Calculated properties

formula, symmetry, theory, magnetic moment [μ_B/atom]
Cu2Sc3AlO8 (copper scandium aluminum oxide), R-3m, LAK, 0.14